Q: What does DD-RSH-CAM give for Ag_{i} in 3C-silicon carbide in F-43m, #216 (remark: this charge state isn't settled)?
A: The minimum Ag–C interatomic distance in charge state +2 is 1.99 Å.